Calculated properties

Compound & Space group & System & Functional & Remark & Result \\
\hline
the gas-phase dissociative ionization e⁻ + HfCl(NMe2) → HfCl + NMe2⁺ (rearranged) + 2 e⁻ & - & - & B2GP-PLYP-D3(BJ)//ωB97X-D3(BJ) & not checked against measurements; the spin-orbit correction may lower a closed shell slightly too much; spin-contaminated & E$_{th}$ (thermochemical, 0 K) 9.98 eV \\
missing O atom with 2 H atoms added, near the boundary of amorphous HfO$_{2}$ on amorphous SiO$_{2}$ & - & 5.5 Å from interface 1 on the amorphous SiO$_{2}$ side & HSE06 & one site in one model; the passivant doesn't stay bonded at the defect; its depth differs with its charge & total spin magnetisation in charge state +4 0.00 μB \\
ordered Hf$_{0.5}$Zr$_{0.5}$O$_{2}$ & P$\bar{1}$ & beryllium atom occupying a hafnium lattice site, chemically ordered alloy & G₀W₀@r2SCAN + r2SCAN relaxation energies & the host's gap may be too narrow; the carriers probably lie mostly on the host's atoms; not converged with the cell's size; not checked against measurements & double donor level (2+/+) above E$_{v}$ 1.32 eV \\
wurtzite GaN & - & pair made of an iron atom occupying a gallium lattice site and a zinc atom occupying a gallium lattice site, q = -1, S = 5/2, approximate Cs symmetry & HSE06 & - & total spin-up minus spin-down population of the Fe atoms 4.12 electrons; total spin-up minus spin-down population of the Ga atoms 0.10 electrons; total spin-up minus spin-down population of the N atoms 0.76 electrons; total spin-up minus spin-down population of the Zn atoms 0.01 electrons \\
clean ZrN(100) surface after uptake of 7.2 I atoms/nm² & - & 0.84 nm² surface cell & r2SCAN+rVV10 & - & average Bader charge on added I atoms coordinated to 2 Zr -0.53 e; mean I-Zr bond distance for added I coordinated to 2 Zr 3.028 Å \\
clean Ta(110) single-crystal surface & - & ordered monolayer of the phosphonic acid C2H7O3P (R-PO(OH)2 → RPO3H* + ½ H2, R = ethyl), 2-molecule cell, 5.21 molecules/nm² & BEEF-vdW on rev-vdW-DF2 geometries & this kind of calculation missed its lab check; such changes were mostly too negative & work function shift ΔΦ on coating -2.75 eV \\
clean β-Si$_{3}$N$_{4}$(0001) slab & - & O atom (bonded to C; O-C 1.14 Å; one of 2 alike) of intact adsorbed dicobalt hexacarbonyl tert-butylacetylene, adsorbed at a surface density of 0.67 × 10¹⁴ per cm² & HSE06 ΔSCF on r2SCAN+rVV10 geometries & its lab check passed, but had no case like this; the surface is metastable, as it has a lower form; partly dissociated, with a bond stretched by over 18%; at best metastable, as a reacted form is lower; a bond of the surface opens; less sure, as electrons probably drifted into a level that the hole pulls down & E$_{B}$(O 1s) (adsorbate-free surface E$_{vac}$ = 0, calibrated to one experimental line) 539.16 eV \\
dissociative electron attachment to gas-phase Co(CO)$_{2}$(NO)(NH$_{3}$) producing Co(CO)$_{2}$(NH$_{3}$)⁻ and NO & - & - & CCSD(T)//ωB97X-D3(BJ) & not checked against measurements; some of this molecule's thresholds have a large triples correction & E$_{th}$ (thermochemical, 0 K) 1.02 eV \\
Al$_{2}$Au & Fm$\bar{3}$m & iridium atom occupying a gold lattice site, chemical-potential range limited by precipitation of the pure elements or by vacancies forming spontaneously, without other compounds as competing phases & RPBE on r2SCAN geometries & not checked against measurements & heat of solution of bulk iridium at the Au-rich limit -1.21 eV; heat of solution of bulk iridium at the Al-rich limit -2.47 eV \\
Rh(CH$_{2}$CHCH$_{2}$)$_{3}$ adsorbed on Rh(211) already carrying 7.3 CO adsorbates per square nanometre & - & surface cell area 1.78 nm² & RPBE//rev-vdW-DF2 & the same calculation in rev-vdW-DF2 missed its lab check on clean surfaces; an adsorbed state may be short-lived; it may split as it lands; it binds differently on the clean surface & weakening of adsorption relative to the clean surface (positive if weaker) 3.36 eV \\
2H-AlN & - & pair made of a hafnium atom occupying an aluminum lattice site and an oxygen atom occupying a nitrogen lattice site, charge state 0, Cs symmetry & r2SCAN & - & average O–Al bond length over 2 bonds to the defect O 1.789 Å; total spin moment m$_{spin}$ 0 μB \\
the reaction SiH4* → SiH3* + H* on Si-terminated tetragonal WSi2(112) precovered with 14.5 O per nm² & - & 1.24 nm² cell & optB88-vdW//rev-vdW-DF2 & the same calculation in rev-vdW-DF2 missed its lab check on clean surfaces' barriers; the layer has a lower arrangement that the search missed; the barrier may be too high, as the path starts above the reactants' lowest state; the surface itself rearranges; the layer rearranges into a higher form than its reference, and a lower one may exist; may include a further rebuilding of the surface; it binds differently on the clean surface & transition-state destabilization relative to the clean surface, both energies referenced to the gas (positive = less stable) 1.67 eV \\